DFT results

Crystal; Symmetry; System; Theory; Result
Zr2ZnIn3; Cmmm; (151) surface; DFT (r2SCAN); workfunction 4.1 eV
rock salt yttrium antimonide; -; -; DFT (PBEsol); magnetization M 0.0 μ_B/atom
NbCoAl; Cmcm; -; DFT (PBEsol); bulk modulus 197 GPa
cubic double perovskite strontium magnesium tungstate; -; nonmagnetic calculation; DFT (r2SCAN); heat of formation -3.0 eV per atom
2H-LiTaS2; P63/mmc; -; DFT (r2SCAN); magnetization M 0.0 μ_B/atom
FeNiAs; Pm; -; DFT (r2SCAN); mean atomic volume 13 A^3/atom
Cs2K5O2Br3; I4/mmm; -; hybrid DFT (HSE06); calculated minimum direct band gap 2.41 eV
indium oxyfluoride(111) slab; Fddd; -; DFT (r2SCAN); surface energy γ 1.0 J/m²
Sr3Ga2O6; P-1; -; hybrid DFT (HSE06); calculated band gap 4.3 eV
SrCaGe; F-43m; -; hybrid DFT (HSE06); "calculated minimum direct band gap 0.91 eV; calculated SOC-corrected band gap 0.89 eV"
K2LiGaF6; Fm-3m; (110) surface; DFT (r2SCAN); surface energy γ 0.5 J/m²
Cd2WMoO8; I-4; -; DFT (r2SCAN); magnetization M 0.0 μ_B/atom
Rb2Ba(CO3)2; R-3m; -; diffusion Monte Carlo on cohesion (with LDA's fixed nodes, against r²SCAN); ΔE_coh (DMC − DFT) -0.03 eV per atom
Cd2Sn2As3P(210) slab; C2; -; r²SCAN+rVV10; surface energy γ 0.8 J/m²
Zr5CuSb3; P63/mcm; -; DFT (r2SCAN); magnetization M 0.0 μ_B/atom
tetragonal triiron boride(110) slab; I-4; -; DFT (r2SCAN); workfunction 4.2 eV